formula; space group; system; theory; remark; result
PtNiSi2; -; film with its surfaces parallel to the (010) planes, thickness t ≈ 12 Å (ordered-cell indices); GGA-PBEsol; -; density of states within about 0.2 eV of the Fermi level 0.506 states/eV per atom
Al5GaP2As3Sb; Cm; -; GFN1-xTB (tight binding); -; volume 22 Å³ per atom
NbSTe; R3m; ultrathin sheet, 2 layers thick; PBE+D3(BJ); doubtful; work function 4.9 eV
Li4BaN2; I41/amd; -; GGA-PBE; -; bulk modulus 51 GPa
B1 lead monoselenide; -; neutral lead vacancy defect, 32-site supercell, μ_Se at the Se-rich limit; r²SCAN; doubtful: it includes the strain energy of another functional's geometry; formation energy 1.3 eV
Hf4C3N; R-3m; oxygen incorporated on the carbon sublattice (site 2 of 2), site fraction 1/12; GGA-PBE; -; density of states within about 0.4 eV of the Fermi level 0.192 states/eV per atom
BaCaAl8; Cmmm; -; GGA-PBE; -; volume 23 Å³ per atom
bismuth tellurium iodide; P3m1; ultrathin sheet, 2 layers thick; PBEsol+D3(BJ); -; hole mass (harmonic mean over directions) 0.808 m_e